First-principles data

| crystal | symmetry | system | method | result |
|---|---|---|---|---|
| Ba2AuZn3Sn4 | P-4m2 | 197Au Mössbauer spectrum | r2SCAN | Au quadrupole splitting -0.81 mm/s; principal component of the electric field gradient at the gold site -7.66 ×10²¹ V/m²; EFG asymmetry parameter η at the Au site 0.00 |
| Al<sub>2</sub>Ir<sub>3</sub>La<sub>5</sub> | I2<sub>1</sub>3, No. 199 | Ir-193 Mossbauer data | r2SCAN | Ir quadrupole splitting 6.98 mm/s; principal component of the electric field gradient at the iridium site 43.0 ×10²¹ V/m²; EFG asymmetry parameter η at the Ir site 0.56 |
| AlAuLa<sub>2</sub>Se<sub>5</sub> | Cmc2<sub>1</sub>, No. 36 | Au-197 Mossbauer data | r²SCAN+rVV10 | Au quadrupole splitting 3.90 mm/s; principal component of the electric field gradient at the gold site 36.2 ×10²¹ V/m²; EFG asymmetry parameter η at the Au site 0.31 |
| AgIrYCa | P4mm, No. 99 | Ir-193 Mossbauer data | r2SCAN | Ir quadrupole splitting 0.64 mm/s; principal component of the electric field gradient at the iridium site 4.17 ×10²¹ V/m²; EFG asymmetry parameter η at the Ir site 0.00 |
| Mo2Ni5Ir2 | P-1 | 193Ir Mössbauer spectrum | r2SCAN | Ir quadrupole splitting -0.97 mm/s; principal component of the electric field gradient at the iridium site -5.81 ×10²¹ V/m²; EFG asymmetry parameter η at the Ir site 0.73 |
| Ir<sub>2</sub>TaTiY | I-4m2, No. 119 | Ir-193 Mossbauer data | r2SCAN | Ir quadrupole splitting -2.90 mm/s; principal component of the electric field gradient at the iridium site -18.5 ×10²¹ V/m²; EFG asymmetry parameter η at the Ir site 0.31 |
| Sn<sub>6</sub>Au<sub>2</sub>Pd | C2/m, No. 12 | Au-197 Mossbauer data | r2SCAN | Au quadrupole splitting 0.50 mm/s; principal component of the electric field gradient at the gold site 4.75 ×10²¹ V/m²; EFG asymmetry parameter η at the Au site 0.08 |
| Au<sub>2</sub>Rh<sub>2</sub>Ba<sub>5</sub> | Cmce, No. 64 | Au-197 Mossbauer data | r2SCAN | Au quadrupole splitting -0.84 mm/s; principal component of the electric field gradient at the gold site -7.90 ×10²¹ V/m²; EFG asymmetry parameter η at the Au site 0.15 |
| Pt<sub>3</sub>IrSr<sub>2</sub>Si<sub>4</sub> | P-4m2, No. 115 | Ir-193 Mossbauer data | r2SCAN | Ir quadrupole splitting -0.91 mm/s; principal component of the electric field gradient at the iridium site -5.87 ×10²¹ V/m²; EFG asymmetry parameter η at the Ir site 0.00 |
| AuGa4S7 | Pmn21 | 197Au Mössbauer spectrum | r²SCAN+rVV10 | Au quadrupole splitting -3.84 mm/s; principal component of the electric field gradient at the gold site -32.1 ×10²¹ V/m²; EFG asymmetry parameter η at the Au site 0.90 |
| RuIrPdPt | P4mm | 193Ir Mössbauer spectrum | r2SCAN | Ir quadrupole splitting 0.06 mm/s; principal component of the electric field gradient at the iridium site 0.36 ×10²¹ V/m²; EFG asymmetry parameter η at the Ir site 0.00 |
| IrGd<sub>2</sub>LiO<sub>6</sub> | P2<sub>1</sub>/c, No. 14 | Ir-193 Mossbauer data | r2SCAN | Ir quadrupole splitting 3.56 mm/s; principal component of the electric field gradient at the iridium site 22.7 ×10²¹ V/m²; EFG asymmetry parameter η at the Ir site 0.33 |
| In<sub>4</sub>AuS<sub>3</sub> | Pmmn, No. 59 | Au-197 Mossbauer data | r²SCAN+rVV10 | Au quadrupole splitting 2.56 mm/s; principal component of the electric field gradient at the gold site 21.7 ×10²¹ V/m²; EFG asymmetry parameter η at the Au site 0.85 |
| AuSbSe | Pca2<sub>1</sub>, No. 29 | Au-197 Mossbauer data | r²SCAN+rVV10 | Au quadrupole splitting 2.64 mm/s; principal component of the electric field gradient at the gold site 24.6 ×10²¹ V/m²; EFG asymmetry parameter η at the Au site 0.26 |
| PdAg6Au2 | C2/m | 197Au Mössbauer spectrum | r2SCAN | Au quadrupole splitting 0.33 mm/s; principal component of the electric field gradient at the gold site 3.08 ×10²¹ V/m²; EFG asymmetry parameter η at the Au site 0.29 |
| AuAgCuMg<sub>3</sub>Y<sub>3</sub> | P-6, No. 174 | Au-197 Mossbauer data | r2SCAN | Au quadrupole splitting 1.91 mm/s; principal component of the electric field gradient at the gold site 18.1 ×10²¹ V/m²; EFG asymmetry parameter η at the Au site 0.00 |